DFT results

Q: What does r²SCAN+rVV10 give for Hf₀.₅Zr₀.₅O₂ in space group Pca2₁ (No. 29) (+1% biaxially strained (111) film, disorder represented by a single Hf₁₆Zr₁₆O₆₄ SQS, concerted polarization flip via Pbcm as the oxygens pass between cations from one side of their plane to the other)?
A: The average displacement of the anions with respect to the cations is 0.714 Å and the Z* of an anion averaged over its travel is -2.04 e.

Task: estimate the r²SCAN+rVV10 result for Sr/Sn co-substituted wurtzite AlN with cation-site fractions of 4.17% Sr and 4.17% Sn (no applied stress, one quasirandom Al₄₄Sr₂Sn₂N₄₈ supercell, single-domain homogeneous reversal by way of the h-BN-type structure).
Answer: average displacement of the anions with respect to the cations 1.189 Å and Z* of an anion averaged over its travel -2.97 e

Q: What does r²SCAN+rVV10 give for Li/Ga co-substituted wurtzite ZnO with cation-site fractions of 4.17% Li and 4.17% Ga (no applied stress, one quasirandom Zn₄₄Li₂Ga₂O₄₈ supercell, single-domain homogeneous reversal by way of the h-BN-type structure)?
A: The average displacement of the anions with respect to the cations is 1.243 Å and the Z* of an anion averaged over its travel is -2.00 e.

Q: What does r²SCAN+rVV10 give for Lu-doped wurtzite Al₀.₈₃Sc₀.₁₇N with Lu on 12.5% of cation sites (no applied stress, one quasirandom Al₃₄Sc₈Lu₆N₄₈ supercell, single-domain homogeneous reversal by way of the h-BN-type structure)?
A: The average displacement of the anions with respect to the cations is 1.077 Å and the Z* of an anion averaged over its travel is -3.01 e.

Q: What does r²SCAN+rVV10 give for polar orthorhombic HfO₂ (space group Pca2_1) with 12.5% of the cations replaced by In and 12.5% by Nb (zero external stress, single Hf₂₄In₄Nb₄O₆₄ SQS cell, concerted ferroelectric switching by O migration across the cation layers via Pbcm)?
A: The average displacement of the anions with respect to the cations is 0.693 Å and the Z* of an anion averaged over its travel is -2.03 e.

Task: estimate the r²SCAN+rVV10 result for wurtzite AlN with Ca on 16.7% of the cation sites and Zr on 16.7% of the cation sites (stress-free, one quasi-random Al32Ca8Zr8N48 cell, uniform polarization reversal through the layered hexagonal structure).
Answer: average displacement of the anions with respect to the cations 1.116 Å and Z* of an anion averaged over its travel -3.03 e

Task: estimate the r²SCAN+rVV10 result for polar orthorhombic (Pca21) ZrO2 with Lu on 6.25% of the cation sites and Ta on 6.25% of the cation sites (stress-free, one quasi-random Zr28Lu2Ta2O64 cell, uniform polarization reversal with the polar and spacer layers swapping roles).
Answer: average displacement of the anions with respect to the cations 0.575 Å and Z* of an anion averaged over its travel -1.97 e